DFT results

Within r2SCAN, Mn6Co5Ru (Immm) is found to have a principal EFG component V_zz at the Ru site of 1.04 ×10²¹ V/m², a ruthenium electric field gradient (EFG) asymmetry parameter of 0.29, a Ru NQCC (absolute value) of 11.6 MHz and a maximum ruthenium nuclear quadrupole resonance (NQR) frequency of 3.42 MHz.
Hf5TiFe6 (Immm, no. 71) was studied in r2SCAN, where its DOS at the Fermi level equals 0.36 per eV per atom.
When H4N2SO2 (Fdd2) is measured, the density is 1.807 g/cm³. H4N2SO2 (Fdd2, no. 43) was studied in r2SCAN+rVV10, where its shear modulus equals 12.4 GPa, its E equals 31.4 GPa, its transverse contraction ratio equals 0.26, its density equals 1.94 g/cc, its bulk modulus equals 21.4 GPa and its universal anisotropy index A^U equals 0.37.
BaAu2ZnGa (I-4m2) was studied in r2SCAN, where its C11 equals 93.5 GPa, its C12 equals 45.7 GPa, its C13 equals 57.0 GPa, its C33 equals 72.3 GPa, its C44 equals 25.0 GPa and its C66 equals 3.5 GPa.
Within r2SCAN, Y7Pd2Zn (P4/mbm, no. 127) is found to have a bulk modulus of 56.7 GPa.
Within r2SCAN, Ti3SnN (Cmcm) is found to have a calculated band gap including spin-orbit coupling of 0.00 eV.
Within r2SCAN, Ba3Pd4In4 (I-43m) is found to have a principal EFG component V_zz at the Ba site of -19.5 ×10²¹ V/m², a barium electric field gradient (EFG) asymmetry parameter of 0.00, a Ba NQCC (absolute value) of 111 MHz, a maximum barium nuclear quadrupole resonance (NQR) frequency of 55.6 MHz, a principal EFG component V_zz at the Pd site of -2.70 ×10²¹ V/m² and a palladium electric field gradient (EFG) asymmetry parameter of 0.00.
Within r2SCAN, Ba2CaZn3 (Cmmm, no. 65) is found to have a Bader partial charge averaged over Ba sites of 1.02 e, a Bader partial charge averaged over Ca sites of 1.29 e and a Bader partial charge averaged over Zn sites of -1.11 e.